compound; case; functional; remark; highest harmonic wavenumber of H [cm-1]; Bader charge of H [e]
an O vacancy holding one H in amorphous InGaZnO4; charge +1, with H bonded to In at 1.78 Å, In at 2.03 Å, and 2.47 Å from the nearest O; r²SCAN; "a learned potential made the glass; this method's wavenumbers just missed their lab check"; 1691; -0.45
interstitial H in amorphous Ga2O3; charge -1, with H bonded to Ga at 1.57 Å, and 2.50 Å from the nearest O; r²SCAN; "a learned potential made the glass; this method's wavenumbers just missed their lab check"; 1865; -0.43
interstitial H in amorphous In-Ga oxide (In:Ga = 2:1); charge -1, with H bonded to Ga at 1.58 Å, In at 2.28 Å, and 2.49 Å from the nearest O; r²SCAN; "a learned potential made the glass; this method's wavenumbers just missed their lab check"; 1786; -0.41
H_O (one H on an O site) in amorphous In-Ga-Zn oxide with In:Ga:Zn = 3:2:1; charge +1, with H bonded to Ga at 1.60 Å, Zn at 1.62 Å, and 2.53 Å from the nearest O; r²SCAN; "a learned potential made the glass; this method's wavenumbers just missed their lab check"; 1971; -0.42
H_O (one H on an O site) in amorphous In-Ga-Zn oxide with In:Ga:Zn = 10:1:1; charge +1, with H bonded to In at 1.76 Å, In at 2.23 Å, and 2.58 Å from the nearest O; r²SCAN; "a learned potential made the glass; this method's wavenumbers just missed their lab check"; 1663; -0.39